{"formula": "monoclinic MnNi2Bi3S6", "sg": "C2/m", "xc": "HSE06", "density of states within about 0.4 eV of the Fermi level [states/eV per atom]": 0.274, "spin polarisation near the Fermi level [%]": 54.39, "largest spin moment on one atom [μB]": 3.550}
{"formula": "orthorhombic LaYScGaC", "sg": "Pmmm", "case": "ε_biax = -1.6% in the (001) plane", "xc": "r2SCAN", "density of states within about 0.4 eV of the Fermi level [states/eV per atom]": 0.439, "energy relative to the unstrained cell [meV/atom]": 6.135, "mean in-plane stress, positive in tension [GPa]": -2.563}
{"formula": "orthorhombic In3Al3PSb5", "sg": "Pmm2", "case": "lattice parameters set to In3Ga3PSb5 values", "xc": "LDA", "density of states within about 0.4 eV of the Fermi level [states/eV per atom]": 0.396}
{"formula": "hexagonal Ti5Pb3", "sg": "P63/mcm", "case": "under uniaxial strain of +2.4% in the [0001] direction", "xc": "HSE06", "density of states within about 0.4 eV of the Fermi level [states/eV per atom]": 0.527}
{"formula": "orthorhombic Cu2ZnGeS4", "sg": "Ama2", "case": "ε_biax = +1.5% in the (100) plane", "xc": "AM05", "density of states within about 0.4 eV of the Fermi level [states/eV per atom]": 0.307}
{"formula": "orthorhombic Mn2IrO4", "sg": "Imma", "case": "Imma configuration, 62% heteroatomic pairs", "xc": "BLYP", "remark": "not the ground state", "density of states within about 0.4 eV of the Fermi level [states/eV per atom]": 0.667, "spin polarisation near the Fermi level [%]": -38.35, "largest spin moment on one atom [μB]": 4.213}
{"formula": "Sr4MgZn3Ge4", "sg": "C2/c", "xc": "HSE06", "density of states within about 0.4 eV of the Fermi level [states/eV per atom]": 0.146}
{"formula": "monoclinic Sr2Ca2Ga3GeN4", "sg": "Pm", "case": "lattice parameters set to Sr2Ca2Si3GeN4 values", "xc": "MS-B86bl", "density of states within about 0.4 eV of the Fermi level [states/eV per atom]": 0.176}
{"formula": "orthorhombic Ag3VSe4", "sg": "Ima2", "xc": "PBEsol", "density of states within about 0.4 eV of the Fermi level [states/eV per atom]": 0.454, "spin polarisation near the Fermi level [%]": 26.62, "largest spin moment on one atom [μB]": 0.559, "energy relative to the P-43m order [meV/atom]": 139.7}
{"formula": "cubic PdSe2", "sg": "Pa-3", "case": "under 4 GPa pressure", "xc": "PBEsol", "density of states within about 0.4 eV of the Fermi level [states/eV per atom]": 0.553}
{"formula": "trigonal ReMo3S2Se4Te2", "sg": "P3m1", "xc": "r2SCAN+D3(BJ)", "density of states within about 0.4 eV of the Fermi level [states/eV per atom]": 0.233}
{"formula": "orthorhombic Ru5CuAl6", "sg": "Cmmm", "xc": "PBEsol", "density of states within about 0.4 eV of the Fermi level [states/eV per atom]": 0.568}
{"formula": "hexagonal Hf5Ge3", "sg": "P63/mcm", "case": "ε_biax = -1.5% in the (0001) plane", "xc": "v2-sregTM", "density of states within about 0.4 eV of the Fermi level [states/eV per atom]": 0.507}
{"formula": "monoclinic Ta6CoC3S6", "sg": "C2/m", "xc": "r2SCAN", "density of states within about 0.4 eV of the Fermi level [states/eV per atom]": 0.281, "spin polarisation near the Fermi level [%]": -6.09, "largest spin moment on one atom [μB]": 1.638}
{"formula": "trigonal IrGe4", "sg": "P3121", "case": "ε_biax = -1.5% in the (0001) plane", "xc": "N12", "density of states within about 0.4 eV of the Fermi level [states/eV per atom]": 0.254}
{"formula": "NbWMn4", "sg": "P-3m1", "case": "+3% biaxial strain in the (0001) plane, other dimensions held", "xc": "vdW-DF3-opt1", "remark": "doubtful: the average over energy may be far from the value at the Fermi level itself, and can even change the other way", "density of states within about 0.4 eV of the Fermi level [states/eV per atom]": 1.498}
{"formula": "Ge8SiC7", "sg": "P3m1", "case": "at 2 GPa", "xc": "LAK", "density of states within about 0.4 eV of the Fermi level [states/eV per atom]": 0.221}
{"formula": "tetragonal Pt2NiZn", "sg": "I4/mmm", "case": "FM", "xc": "LDA", "density of states within about 0.4 eV of the Fermi level [states/eV per atom]": 1.034, "spin polarisation near the Fermi level [%]": -29.61, "largest spin moment on one atom [μB]": 0.583}
{"formula": "monoclinic Sn6Ge7Pb3", "sg": "Pm", "xc": "HSE06", "density of states within about 0.4 eV of the Fermi level [states/eV per atom]": 0.117}
{"formula": "tetragonal Hf4ZrMn5", "sg": "P4/mmm", "case": "FM", "xc": "v2-sregTM", "density of states within about 0.4 eV of the Fermi level [states/eV per atom]": 1.507, "largest spin moment on one atom [μB]": 0.032}
{"formula": "orthorhombic Nb2WReS8", "sg": "Pmm2", "case": "Pmm2 configuration, 0% heteroatomic pairs", "xc": "SG4", "density of states within about 0.4 eV of the Fermi level [states/eV per atom]": 0.468}
{"formula": "trigonal V3WTi2C6", "sg": "P-3m1", "case": "lattice parameters set to Ta3WTi2C6 values", "xc": "r2SCAN+SOC", "density of states within about 0.4 eV of the Fermi level [states/eV per atom]": 0.508}
{"formula": "MnGeSe4", "sg": "P2/m", "case": "no spin", "xc": "rev-vdW-DF2", "density of states within about 0.4 eV of the Fermi level [states/eV per atom]": 0.937, "energy relative to the ferromagnetic start [meV per Mn atom]": 626.8}
{"formula": "orthorhombic Fe8Co3Pt2Ni3", "sg": "Amm2", "case": "ε_biax = -1.6% in the (100) plane", "xc": "r2SCAN", "density of states within about 0.4 eV of the Fermi level [states/eV per atom]": 0.709, "spin polarisation near the Fermi level [%]": -62.62, "largest spin moment on one atom [μB]": 3.012}
{"formula": "trigonal Ga5AlN3As3", "sg": "P3m1", "case": "lattice parameters set to In5AlN3As3 values", "xc": "HSE06", "density of states within about 0.4 eV of the Fermi level [states/eV per atom]": 0.111}
{"formula": "BaCuMnTe3", "sg": "P21/m", "xc": "PBEsol", "density of states within about 0.4 eV of the Fermi level [states/eV per atom]": 0.456, "spin polarisation near the Fermi level [%]": 63.37, "largest spin moment on one atom [μB]": 3.734}
{"formula": "monoclinic Fe3Si4", "sg": "C2/m", "case": "FM", "xc": "SCAN", "density of states within about 0.4 eV of the Fermi level [states/eV per atom]": 0.463, "spin polarisation near the Fermi level [%]": -20.08, "largest spin moment on one atom [μB]": 1.931}
{"formula": "monoclinic Fe2CoPt8", "sg": "C2/m", "xc": "PBEsol", "density of states within about 0.4 eV of the Fermi level [states/eV per atom]": 0.918, "spin polarisation near the Fermi level [%]": -16.04, "largest spin moment on one atom [μB]": 3.047}
{"formula": "CrWRh10", "sg": "Cm", "xc": "WC", "density of states within about 0.4 eV of the Fermi level [states/eV per atom]": 1.106}
{"formula": "Ta3TiO8", "sg": "I-42m", "xc": "PBEsol", "density of states within about 0.4 eV of the Fermi level [states/eV per atom]": 0.611, "spin polarisation near the Fermi level [%]": 65.59, "largest spin moment on one atom [μB]": 0.991}
{"formula": "orthorhombic Cr2B", "case": "ε_biax = +3.6% in the (001) plane", "xc": "SOGGA", "density of states within about 0.4 eV of the Fermi level [states/eV per atom]": 0.871}
{"formula": "trigonal Ga3Al5N7P", "sg": "P3m1", "xc": "MS1", "density of states within about 0.4 eV of the Fermi level [states/eV per atom]": 0.052}